DFT results

formula	system	theory	remark	binding energy of H (positive for bound) referenced to the H interstitial 6.8 Å deep in 4H-SiC, E_F at midgap of 4H-SiC [eV]	binding energy (positive if bound) relative to interstitial H 6.8 Å into the 4H-SiC, Fermi level at the CBM of 4H-SiC [eV]
near-interface N_C–H complex in the SiO2/4H-SiC(11-20) system	distance 2.4 Å from interface 1 into 4H-SiC	r²SCAN	one site in one model; involves a charge that breaks a bond of the interface's own; the passivant doesn't stay bonded at the defect; not checked against measurements	3.04	0.94